First-principles data

According to DFT-r2SCAN, Pt3Pd2In (Fddd, No. 70) (at 5 GPa) has a d_max from In to its first coordination shell of 2.833 angstrom and a change in cell volume of -2.231 %.

At the DFT-HSE06 level, Al2InAs3 (Cmc21) (-0.75% uniaxial strain along [001]) shows a d_max from In to its first coordination shell of 2.639 angstrom and a mean transverse strain ε_trans of 0.151 %.

At the DFT-r2SCAN level, In5GaNAs5 (Cm, No. 8) (at 2 GPa) shows a d_max from In to its first coordination shell of 2.689 angstrom and a change in cell volume of -2.864 %.

According to DFT-r2SCAN, In6S7 (P21/m, No. 11) (-0.75% biaxial strain in the (010) plane) has a d_max from In to its first coordination shell of 3.079 angstrom and an out-of-plane strain normal to (010) of 0.473 %.

At the DFT-r2SCAN level, BaIrIn2 (Cmcm) shows a d_max from In to its first coordination shell of 3.131 angstrom.

At the r²SCAN+D3(BJ) level, In3GaS4 (Cm) (+1% biaxial strain in the (100) plane) shows a d_max from In to its first coordination shell of 2.771 angstrom and an out-of-plane strain normal to (100) of -0.669 %.

According to DFT-r2SCAN, Au7Cu2In2 (Immm, No. 71) (+3% biaxial strain in the (001) plane) has a d_max from In to its first coordination shell of 3.137 angstrom and an out-of-plane strain normal to (001) of -3.995 %.

According to DFT-PBEsol, In3GaAs2Sb2 (Fmm2) (+1.5% biaxial strain in the (001) plane) has a d_max from In to its first coordination shell of 2.797 angstrom and an out-of-plane strain normal to (001) of -1.674 %.

According to DFT-HSE06, In4Ga2AlAs7 (C2, No. 5) (+0.8% biaxial strain in the (001) plane) has a d_max from In to its first coordination shell of 2.649 angstrom and an out-of-plane strain normal to (001) of -0.616 %.

According to DFT-r2SCAN, In2B2PAs3 (Cm, No. 8) (-1.5% biaxial strain in the (010) plane) has a d_max from In to its first coordination shell of 2.608 angstrom and an out-of-plane strain normal to (010) of 1.096 %.

At the DFT-r2SCAN level, Pd2Pt6In (Imm2, No. 44) (+1.5% biaxial strain in the (100) plane) shows a d_max from In to its first coordination shell of 2.884 angstrom and an out-of-plane strain normal to (100) of -2.195 %.

According to DFT-r2SCAN, Ag13In3 (Amm2) (+1% uniaxial strain along [100]) has a d_max from In to its first coordination shell of 3.141 angstrom and a mean transverse strain ε_trans of -0.423 %.

According to DFT-r2SCAN, In2SnGeGa2Se6 (Amm2, No. 38) (+2.25% biaxial strain in the (001) plane) has a d_max from In to its first coordination shell of 2.968 angstrom and an out-of-plane strain normal to (001) of -2.984 %.

According to DFT-r2SCAN, InGaB2As4 (P1) (+0.75% biaxial strain in the (001) plane) has a d_max from In to its first coordination shell of 2.554 angstrom and an out-of-plane strain normal to (001) of -0.653 %.

According to DFT-r2SCAN, InVO4-V (+2% biaxial strain in the (100) plane) has a d_max from In to its first coordination shell of 2.306 angstrom and an out-of-plane strain normal to (100) of -1.904 %.

At the DFT-r2SCAN level, LaIn2BiSe4 (P2/m, No. 10) (-2.4% biaxial strain in the (010) plane) shows a d_max from In to its first coordination shell of 3.239 angstrom and an out-of-plane strain normal to (010) of 1.749 %.

At the DFT-r2SCAN level, InBi (P-6m2, No. 187) (-1% uniaxial strain along [0001]) (remark: doubtful) shows a d_max from In to its first coordination shell of 3.539 angstrom.

At the DFT-r2SCAN level, CuAu5In2 (Pmm2, No. 25) (+2% biaxial strain in the (010) plane) shows a d_max from In to its first coordination shell of 3.083 angstrom and an out-of-plane strain normal to (010) of -3.133 %.

According to DFT-PBEsol, InB3N3P (Amm2, No. 38) (at 2 GPa) has a d_max from In to its first coordination shell of 2.202 angstrom and a change in cell volume of -3.815 %.

According to DFT-r2SCAN, InGaAl10N10As2 (P1, No. 1) (+2% uniaxial strain along [100]) has a d_max from In to its first coordination shell of 2.233 angstrom and a mean transverse strain ε_trans of -0.533 %.

According to r²SCAN+rVV10, In2ZrSe3 (P21/m) (+2.4% biaxial strain in the (010) plane) has a d_max from In to its first coordination shell of 3.695 angstrom and an out-of-plane strain normal to (010) of -0.574 %.

At the DFT-r2SCAN level, Bi2YInO6 (Pc) (-1.2% biaxial strain in the (001) plane) shows a d_max from In to its first coordination shell of 2.321 angstrom and an out-of-plane strain normal to (001) of 1.613 %.

According to DFT-r2SCAN, Sr4Ni3PdIn4 (Pm, No. 6) (-2% biaxial strain in the (010) plane) has a d_max from In to its first coordination shell of 2.872 angstrom and an out-of-plane strain normal to (010) of 2.301 %.

At the HSE06+D3 level, AlIn3Br12 (C2, No. 5) (+0.8% biaxial strain in the (100) plane) shows a d_max from In to its first coordination shell of 2.697 angstrom and an out-of-plane strain normal to (100) of -0.299 %.